DFT results

the reaction Rh(hfac)(CO)2* + O* → Rh(CO)2* + CF3C(O)2CHC(CF3)O* on Rh(111) precovered with 7.6 O per nm², 1.57 nm² cell, hfac: hexafluoroacetylacetonate by RPBE//rev-vdW-DF2 (remark: the layer rearranges into a higher form than its reference, and a lower one may exist; the layer has a lower arrangement that the search missed; the search may have missed a lower arrangement of the layer; the barrier may be too low, as DFT didn't follow the whole path; DFT didn't follow the whole path) => reaction barrier referenced to the separately adsorbed reactants 2.95 eV
surface reaction WBr5(ads) + AlH2(ads) → WBr4(ads) + AlH2Br(ads) on W(110) by RPBE//rev-vdW-DF2 (remark: the path may rise further; a much lower path may exist; only an estimate, as no saddle converged; further bonds break past the saddle) => reaction barrier referenced to the separately adsorbed reactants 3.19 eV
reaction Zr(CH3CH(CH2)CH3)Br3* + H* → ZrBr3* + CH3CH(CH3)CH3* on Al-terminated D023-ZrAl3(110) by rev-vdW-DF2 (remark: this method missed its lab check) => reaction barrier referenced to the separately adsorbed reactants 0.76 eV
reaction Ru(cymene)(chd)* + O* → Ru(cyclo[C(CH(CH2)(CH3))CHCHC(CH3)CHCH])(chd)* + OH* on Ru(10-15) precovered with 5.9 O per nm², 1.69 nm² cell, chd: 1,3-cyclohexadiene, cymene: p-cymene by RPBE//rev-vdW-DF2 (remark: the layer rearranges into a higher form than its reference, and a lower one may exist; an adsorbate's ring lies on the surface, and has nearly left its metal; an adsorbed state may be short-lived; it may split as it lands; the barrier may be far too high, as the path may not begin at the reactant's lowest pose; the search may have missed a lower arrangement of the layer) => reaction barrier referenced to the separately adsorbed reactants 1.86 eV
CH$_2$C* + O* → CHC* + OH* on Ir(100) by r²SCAN+rVV10//rev-vdW-DF2 (remark: the same calculation in rev-vdW-DF2 missed its lab check; a stray imaginary mode, so a lower structure may lie near) => reaction barrier referenced to the separately adsorbed reactants 1.02 eV